First-principles data

r²SCAN+rVV10 predicts that Y6CTe3Se2 (C2/m) has a wavelength at the reflectance minimum of 580 nm and a reflectance R(λ_dip) of 22 %.
DFT (r2SCAN) gives Ca2MgZn (P4/mmm) a wavelength at the reflectance minimum of 610 nm and a reflectance R(λ_dip) of 50 %.
DFT (r2SCAN) predicts that HfPtRuZn (F-43m, #216) has a wavelength at the reflectance minimum of 480 nm and a reflectance R(λ_dip) of 41 %.
r²SCAN+rVV10 predicts that Ca3LaTe6Y2 (C2/m, #12) has a wavelength at the reflectance minimum of 660 nm and a reflectance R(λ_dip) of 11 %.